Task: estimate the LDA (VWN) result for AlSiTe3 in C2/m.
Answer: theoretical direct gap E_g,dir 1.132 eV

Task: estimate the optB88-vdW result for tetragonal Zr4AuIn3 intermetallic in P4/mmm, No. 123.
Answer: mean density of states in a window of roughly ±0.2 eV centred on E_F 0.666 states/eV per atom

Q: What does r2SCAN give for Hf2ZrTiO8 in Cmm2 (+2.4% biaxial strain in the (001) plane)?
A: The softest optical mode frequency at q = 0 (negative if unstable) is 43.14 cm⁻¹, the average electronic part of the relative permittivity is 4.980 and the n_∞ (orientational average) is 2.232.

Q: What does MACE-MPA-0 (machine-learned potential) give for triclinic Gd5O12ScTe in P1, No. 1?
A: The shear sound speed (polycrystalline) is 2.886 km s⁻¹ and the Debye temperature Θ_D from the average sound velocity is 397.7 K.

Q: What does PBEsol give for BeAg2GeSe4 in I-4?
A: The m_h* (harmonic average over directions) is 0.210 m0, the Hill-averaged shear modulus G_H is 19.81 GPa, the Hill-averaged Young's modulus is 53.81 GPa, the single-crystal elastic constant C11 is 86.37 GPa and the single-crystal elastic constant C12 is 56.88 GPa.

Q: What does PBEsol give for tetragonal zirconium lead oxide (ZrPbO4) in I-4m2, No. 119?
A: The bulk modulus K is 150 GPa.

Task: estimate the RPA@r2SCAN result for Li2BaCaP2 in P-3m1.
Answer: E_f -1.13 eV/atom

Task: estimate the r2SCAN result for rhombohedral palladium tin sulfide (PdSnS2) in R-3m, No. 166 (same cell size and shape as PdSnSe2).
Answer: mean density of states in a window of roughly ±0.2 eV centred on E_F 0.734 states/eV per atom, ⟨v_F⟩ 5.117 10⁵ m/s, orientationally averaged unscreened plasma frequency 5.273 eV, Drude plasma frequency for light polarized in the basal plane 5.251 eV, intraband plasma frequency ω_p (E ∥ c) 5.315 eV and directionally averaged resistivity–mean free path product 10.09 10⁻¹⁶ Ω m²

Q: What does r2SCAN give for stannite-type CdCu2SiTe4 (uniaxial ε_[100] = -3%, ε_⊥ = 0) (remark: without LO-TO splitting)?
A: The maximum zone-center phonon frequency (no LO-TO splitting) is 364 cm⁻¹.

Q: What does PET-OMat-S (machine-learned potential) give for rhombohedral vanadium iridium carbide (V2IrC) in R-3m, No. 166 (remark: without LO-TO splitting)?
A: The maximum zone-center phonon frequency (no LO-TO splitting) is 720 cm⁻¹.

Task: estimate the r2SCAN+D4 result for triclinic Al2Ba2Ga2S3Se5 in P1, No. 1.
Answer: average electronic part of the relative permittivity 4.843 and n_∞ (orientational average) 2.201

Q: What does r2SCAN+SOC give for TaPd6In in P4/mmm?
A: The theoretical E_gap is 0.00 eV.

Q: What does PET-OMat-S (machine-learned potential) give for LaNi2Ge in R-3m?
A: The softest optical mode frequency at q = 0 (negative if unstable) is 84.56 cm⁻¹.

Q: What does PBEsol give for tetragonal potassium zinc phosphide (KZnP) in P4/nmm, No. 129 (remark: without LO-TO splitting)?
A: The maximum zone-center phonon frequency (no LO-TO splitting) is 278 cm⁻¹.

Q: What does PBEsol give for Y2HfZrN2O4 in C2 (on the lattice of La2HfZrN2O4) (remark: without LO-TO splitting)?
A: The maximum zone-center phonon frequency (no LO-TO splitting) is 764 cm⁻¹.

Task: estimate the PBEsol result for tetragonal cadmium zinc selenide (CdZnSe2) in P-4m2, No. 115 (+1% isotropic strain within the (001) plane) (remark: doubtful).
Answer: static ε_r 11.9

Task: estimate the PBEsol result for trigonal GeMg4O8Si in P3m1, No. 156.
Answer: electron band mass 0.41 m0

Q: What does PBEsol give for orthorhombic NbWRuCu intermetallic in Pmm2, No. 25?
A: The atomic volume is 14.5 Å^3/atom.

Q: What does SCAN give for monoclinic Li2Sc2Se3Te in C2, No. 5 (remark: doubtful: it includes the strain energy of another functional's geometry)?
A: The E_f is -1.50 eV/atom.

Q: What does Stillinger-Weber (force field) give for cubic zinc mercury selenide (Zn3HgSe4) in P-43m, No. 215?
A: The atomic volume is 24.0 Å^3/atom.

Q: What does r2SCAN give for monoclinic hafnium zirconium selenide (Hf3ZrSe8) in C2/m, No. 12?
A: The calculated density is 6.862 g cm⁻³, the avg. NN distance r_NN is 2.633 Å, the unit-cell parameter a is 12.05 Å, the b-axis length is 7.644 Å, the unit cell dimension c is 6.610 Å and the conventional-cell β is 90.02 deg.

Task: estimate the AM05 result for LaAuCo2 in R3m.
Answer: mean density of states in a window of roughly ±0.2 eV centred on E_F 0.710 states/eV per atom, ⟨v_F⟩ 2.494 10⁵ m/s, spin polarization around the Fermi energy -38.15 % and maximum local spin moment 1.530 μB

Q: What does r2SCAN give for cubic Pt2Mg3In intermetallic in Pn-3m, No. 224?
A: The atomic volume is 20.6 Å^3/atom.

Task: estimate the HSE06 result for YAlO2S in P4mm (on the lattice of BiAlO2S).
Answer: avg. NN distance r_NN 2.075 Å and average Y-site bond length (4 nearest neighbors) 2.278 Å

Task: estimate the PBEsol result for orthorhombic gallium aluminum arsenide (Ga4AlAs5) in Imm2, No. 44.
Answer: bulk modulus K 70 GPa

Task: estimate the r2SCAN result for MgZn5S4Te2 in Cm.
Answer: static ε_r 9.1

Task: estimate the r2SCAN+D3(BJ) result for triclinic AsS2Te in P1, No. 1.
Answer: shear sound speed (polycrystalline) 1.110 km s⁻¹ and Debye temperature Θ_D from the average sound velocity 119.1 K

Q: What does MACE-MPA-0 (machine-learned potential) give for tetragonal copper mercury aluminum telluride (CuHg2AlTe4) in I-42m, No. 121 (remark: without LO-TO splitting)?
A: The maximum zone-center phonon frequency (no LO-TO splitting) is 253 cm⁻¹.

Task: estimate the PET-OMat-S (machine-learned potential) result for TiNbMn2 in P4/mmm.
Answer: E_f -0.23 eV/atom

Q: What does r2SCAN give for monoclinic tantalum oxide (Ta6O) in C2/m, No. 12 (under an applied pressure of 10 GPa)?
A: The atomic volume is 15.6 Å^3/atom.

Q: What does optB88-vdW give for Li3Tl2Br5 in C2/m (-0.5% biaxial strain in the (001) plane)?
A: The atomic volume is 27.5 Å^3/atom.

Q: What does HSE06 give for orthorhombic Al4AsP3 in Pmm2, No. 25?
A: The softest optical mode frequency at q = 0 (negative if unstable) is 106.5 cm⁻¹.